| crystal | space group | system | functional | result |
|---|---|---|---|---|
| HfCu | Pm-3m | - | PBEsol | density of states within about 0.2 eV of the Fermi level 1.431 states/eV per atom; mean Fermi velocity 2.642 10⁵ m/s |
| orthorhombic ordered NiGe<sub>0.5</sub>Si<sub>0.5</sub> | Pmc2<sub>1</sub>, #26 | - | PBE | density of states within about 0.2 eV of the Fermi level 0.281 states/eV per atom |
| rhombohedral calcium nitride Ca<sub>2</sub>N | R-3m, #166 | - | PBEsol | density of states within about 0.2 eV of the Fermi level 0.301 states/eV per atom; mean Fermi velocity 4.569 10⁵ m/s |
| LiAg2Cd | Fm-3m | - | PBE+D3 | density of states within about 0.2 eV of the Fermi level 0.311 states/eV per atom; mean Fermi velocity 11.55 10⁵ m/s |
| monoclinic ordered TiSi<sub>0.5</sub>Ge<sub>0.5</sub>(100) surface | C2/m, #12 | t<sub>film</sub> = 6.5 Å | PBEsol | density of states within about 0.2 eV of the Fermi level 0.695 states/eV per atom |
| tetragonal yttrium titanium germanide YTiGe(100) surface | P4/nmm, #129 | t<sub>film</sub> = 6.0 Å | PBEsol | density of states within about 0.2 eV of the Fermi level 1.468 states/eV per atom |
| NaTl-type AlLi(110) surface | - | t<sub>film</sub> = 8.9 Å | LDA | density of states within about 0.2 eV of the Fermi level 0.308 states/eV per atom |
| monoclinic Ti-Mo compound TiMo<sub>6</sub>(100) surface | C2/m, #12 | t<sub>film</sub> = 8.9 Å | PBE | density of states within about 0.2 eV of the Fermi level 0.735 states/eV per atom |
| PdNiGeSi | P21/m | (010) surface, 6.9 Å film | PBEsol | density of states within about 0.2 eV of the Fermi level 0.415 states/eV per atom |
| trigonal PtSTe(11-20) surface | P3m1, #156 | t<sub>film</sub> = 9.6 Å | PBEsol | density of states within about 0.2 eV of the Fermi level 0.427 states/eV per atom |
| Y-Ni compound YNi | - | (001) surface slab, with a thickness of about 11 Å | PW91 | density of states within about 0.2 eV of the Fermi level 0.633 states/eV per atom |
| orthorhombic Ti-Ta-Al compound TiTaAl<sub>4</sub> | Amm2, #38 | - | optB88-vdW | density of states within about 0.2 eV of the Fermi level 0.419 states/eV per atom |
| RuAl | - | (110) film, about 12 Å thick | rev-vdW-DF2 | density of states within about 0.2 eV of the Fermi level 0.886 states/eV per atom |
| umangite (Cu<sub>3</sub>Se<sub>2</sub>) | - | - | r²SCAN | density of states within about 0.2 eV of the Fermi level 0.858 states/eV per atom |
| Pt | Fm-3m | (001) surface, 6.0 Å film | PBE | density of states within about 0.2 eV of the Fermi level 1.911 states/eV per atom |
| AgCoAl | I4mm | (100) surface, 5.8 Å film | RPBE | density of states within about 0.2 eV of the Fermi level 1.100 states/eV per atom |